Calculated properties

With r2SCAN+rVV10, we obtain for the reaction W-O + HF → W-F + H-O of one molecule with one W-O bond in amorphous WO3 (at one 1.94 Å bond picked as typical, with the attacked W bonded to 6 O, and the leaving O to 2 W at an angle of 121° to the bond, in the product) (remark: a learned potential made the glass; its cells are open ones, with large voids; the attacked bond doesn't fully break) a Bader atomic charge Q of the attacked tungsten centre of 3.07 e, a Bader charge of the leaving oxygen of -1.20 e, a Bader effective charge of the F atom originating from the molecule of -0.60 e and a transferred-H Bader charge of 0.69 e.